Computed values

Q: What does SevenNet-0 (machine-learned potential) give for the (101̄0) surface plane of hexagonal Fe1 Ge1 Ta1 [P6̄2m] (16.1 Å film)?
A: The surface energy γ is 2.22 J/m².

Task: estimate the r²SCAN result for the (101̄0) surface plane of hexagonal Ge1 Nb3 Si2 Ti3 [P6̄2m] (17.7 Å film).
Answer: surface energy γ 2.59 J/m²

Q: What does r²SCAN+SOC give for the (110) surface plane of tetragonal Ge1 Pt1 Ru3 Si3 [P4mm] (4.2 Å film) (remark: doubtful: it includes the strain energy of another functional's geometry)?
A: The surface energy γ is 1.20 J/m².

Q: What does HSE06 give for the (010) surface plane of monoclinic Ag1 Co1 Y4 [C2/c] (12.1 Å film) (remark: doubtful: it includes the strain energy of another functional's geometry)?
A: The surface energy γ is 0.82 J/m².